Simulation summary

[r2SCAN] W2MoPt (P4/mmm) (remark: doubtful): ⟨v_F⟩ = 6.195 10⁵ m/s
[r2SCAN] SrMg₅Bi₄ (P3̄m1): harmonic average of the effective mass of holes over crystal directions = 0.114 m₀, G_H = 18.08 GPa, aggregate Young's modulus Y (VRH) = 46.98 GPa, elastic stiffness constant C11 = 68.71 GPa, elastic stiffness constant C12 = 31.96 GPa
[PBEsol] Mg₂C₃ (C2/m), -1.5% biaxial strain in the (100) plane (remark: without LO-TO splitting): highest Γ-point phonon frequency = 1721 cm-1
[HSE06] HfNbCr₄ (F4̄3m): ν_VRH = 0.364, longitudinal wave velocity of the polycrystalline aggregate = 5.910 km/s, polycrystalline transverse sound velocity = 2.729 km/s, Debye temperature from elastic constants = 380.1 K
[PET-OMat-S (machine-learned potential)] La₂PtTe (R3̄m): elastic stiffness constant C44 = 23.78 GPa, ν_VRH = 0.330, longitudinal wave velocity of the polycrystalline aggregate = 3.242 km/s, polycrystalline transverse sound velocity = 1.632 km/s, Debye temperature from elastic constants = 172.7 K
[r2SCAN] HfSiC₂ (Pmc2₁), -3.6% biaxial strain in the (001) plane: theoretical band gap E_g = 0.61 eV
[HSE06] Be₃CdTe₄ (P4̄3m): theoretical smallest valence-to-conduction band gap at the same k-point = 2.687 eV
[PBEsol] Co₄Ti₃Al (Im3̄m), on the lattice of Co4Ti3Fe (remark: without LO-TO splitting): highest Γ-point phonon frequency = 357 cm-1
[HSE06+D3(BJ)] YSbOS₂ (P4/nmm), on the lattice of BiSbOS2 (remark: without LO-TO splitting): highest Γ-point phonon frequency = 552 cm-1
[HSE06] CuIn₃As₂S₂ (P4̄m2), on the lattice of CuIn3P2S2: theoretical smallest valence-to-conduction band gap at the same k-point = 0.807 eV
[MACE-MPA-0 (machine-learned potential)] RbLiBr2 (Immm), +1.5% uniaxial strain along [100], other dimensions held: total energy per atom referenced to zero strain = 0.630 meV/atom, applied uniaxial stress (σ > 0 for tension) = 0.399 GPa
[AM05] AgCuF₆ (R3̄), +2.4% biaxial strain in the (11-20) plane, other dimensions held (remark: doubtful: a missing or small moment may come from starting with too little spin, or none): net magnetization = 0.00 μB per atom